DFT results

## Mg2Zn4Se4STe in P1
PET-MAD-S 1.6 (machine-learned potential) results
mean atomic volume: 24 Å^3/atom